clean vicinal Si(001)-2×1 with rebonded SB steps, reaction SiH4(g) → SiH3* + H* (dissociative adsorption) at the two atoms of the upper terrace's last dimer (bare Si and bare Si), lateral cell area of 4.73 nm²
functional: r2SCAN+rVV10
remark: the steps were kept buckled, though a level form with spins is lower in some methods
Si–Si distance for the bond formed in the reaction, in the product: 2.34 Å
H-Si internuclear distance across the new bond in the optimized product structure: 1.49 Å